Calculated properties

RbSeO2F in Pc by GLLB-SC => computed excess of the least direct gap over the band gap in GLLB-SC 0.00 eV
Hg3I2Te2 in #5 by GLLB-SC => computed excess of the least direct gap over the band gap in GLLB-SC 0.00 eV
O5TeW in #4 by GLLB-SC => computed excess of the least direct gap over the band gap in GLLB-SC 0.02 eV
AgAlGeSe4 in #82 by GLLB-SC => computed excess of the least direct gap over the band gap in GLLB-SC 0.02 eV